First-principles data

## isolated neutral Ru–Tl diatomic system, lowest electronic state found, relative to the separate atoms
scalar-relativistic PBE0 results
remark: not checked against measurements
E_int at R = 0.4 Å: 8023.1 eV
E_int at R = 0.45 Å: 5593.9 eV
E_int at R = 0.5 Å: 4011.6 eV
E_int at R = 0.6 Å: 2215.4 eV
E_int at R = 0.7 Å: 1282.5 eV
E_int at R = 0.8 Å: 755.3 eV